According to ensemble Monte Carlo (on r²SCAN's valleys corrected by HSE06), InAlP2 in P-4m2 (bands: hse06, direction: fastest, kelvin: 300, field: 100, length: 50) has an electron drift mobility in the field direction from Monte Carlo simulation of 430 cm2/V·s.

According to DFT (r2SCAN), Mo3Fe2GaN in Fd-3m has a heat of formation of -0.3 eV per atom.

At the the Bethe-Salpeter equation (on r²SCAN's bands) level, Li3TlF6 in R3 (gap: G0W0) shows a lowest singlet exciton binding energy from the Bethe–Salpeter equation of 1.462 eV, an energy separation from S1 to the first bright excitonic state of 0.000 meV, an E(first non-dark singlet) − E(S1) of 0.000 meV, a total oscillator strength per unit volume of the lowest-energy bright exciton of 0.25 per nm³, a f_osc (first bright exciton, optimal polarization) of 0.4 per nm³ and an energy of the lowest singlet exciton relative to the lowest triplet of 1046.0 meV.

According to r²SCAN+rVV10, tetragonal ZrNb2WO4(AsO4)4 in P4 has a splitting between the top two valence bands at the VBM of 0.50 eV, a smallest energy separation to the next band among states near the valence band maximum of 0.40 eV and an absolute VBM offset between spin channels of 0.00 eV.